Computed values

[transition-state theory on rev-vdW-DF2//r2SCAN+rVV10] bare Cu(111), tetrakis(dimethylamido)hafnium adsorbed on a full inhibitor layer of 1-hexyne (bound by BuCCH → C6H9* + ½ H2; 6.1 per nm²), 1.48 nm² cell, gas at 10 Pa (remark: not checked against measurements; with estimated vibrations): base-10 logarithm of the equilibrium fractional coverage of the intact adsorbate at 250 °C, without reactions = -12.3
[transition-state theory on rev-vdW-DF2//r2SCAN+rVV10] clean (0001) facet of Ru, 1-octanethiol adsorbed, supercell area 1.57 nm², p_gas = 10 Pa (remark: this method missed its lab check on desorption; crowded by its periodic images): base-10 logarithm of the equilibrium fractional coverage of the intact adsorbate at 250 °C, without reactions = 0.0
[transition-state theory on optB88-vdW//r2SCAN+rVV10] amorphous SiO2 with 4.1 OH per nm², tetrakis(tert-butoxo)hafnium adsorbed on a full inhibitor layer of butylphosphonic acid (bound by BuPO3H2 + OH* → PC4H10O3* + H2O; 3.4 per nm²), 1.45 nm² cell, gas at 10 Pa (remark: not checked against measurements; crowded by its periodic images; one patch of a glass that a learned potential made; the slab has a lower form; with estimated vibrations): base-10 logarithm of the equilibrium fractional coverage of the intact adsorbate at 250 °C, without reactions = -4.0
[transition-state theory on HSE06-D3(BJ)//r2SCAN+rVV10] a-Si₃N₄ with 4.3 NH₂/nm² and 4.3 NH/nm², tetrakis(dimethylamido)zirconium adsorbed, supercell area 1.16 nm², p_gas = 10 Pa (remark: not checked against measurements; one patch of a glass that a learned potential made; the slab has a lower form): base-10 logarithm of the equilibrium fractional coverage of the intact adsorbate at 250 °C, without reactions = -5.0